crystal & system & theory & remark & result \\
\hline
Pca2_1 HfO2 (101) slab in vacuum (8 cation layers) & polar axis [001], positive face: F⁻ added, negative face: O → F, 2 each per 36 Å² & LDA on r2SCAN+rVV10 geometries & not checked against measurements; includes the effect of the field from its faces' net charge; it may have no barrier to the lower form; only metastable & excess energy normalised to surface area, averaged over both sides, taking the crystal and free HF and H2O at 0 K as zero 0.948 J/m²; relative energy ΔE with the bulk m-phase (P21/c) and isolated HF and H2O at 0 K as reference states 317.8 meV per cation; formation energy per surface charge pair from the bare film and HF, with H2O as byproduct (negative values are favorable) -2.858 eV \\
Pca2_1 ZrO2 (100) slab in vacuum (3 cation layers) & uncapped clean surfaces, c-axis polar & PBEsol on r2SCAN+rVV10 geometries & not checked against measurements; the film left that phase as it relaxed, and what it became depends on the search & slab energy in excess of the bulk crystal divided by the total area of both surfaces 1.357 J/m²; ΔE vs. bulk monoclinic (P21/c) 778.9 meV per cation; magnitude of the vacuum potential step across the slab 0.01 eV \\